FrK2TaO4 in I-42m | DFT (r2SCAN) | conduction-band effective mass: 0.48 m_0
Si2TeS3 in Cm | optPBE-vdW | conduction-band effective mass: 0.95 m_0
ScRbO2 in P4/nmm | DFT (PBEsol) (remark: doubtful) | conduction-band effective mass: 1.02 m_0
TlCsGeCl5Br in Imm2 | rev-vdW-DF2 | conduction-band effective mass: 0.44 m_0
Ca2ThTe4 in Cmmm | HLE17 (remark: doubtful) | conduction-band effective mass: 4.42 m_0
Sn2Ge2SSe3 in Pm | MS1 | conduction-band effective mass: 0.35 m_0
barium aluminum tantalate in Fm-3m | rSCAN | conduction-band effective mass: 0.92 m_0
MgBa3O4 in Pm-3m | hybrid DFT (HSE06) | conduction-band effective mass: 0.30 m_0